Pt(001) on Pd2Si(11−21) (Fe2P structure) was studied in r2SCAN+rVV10, where its spacing equals 1.45 Å.
Within r2SCAN+rVV10, Sn(100) on C(111) (diamond structure) is found to have a spacing of 2.81 Å.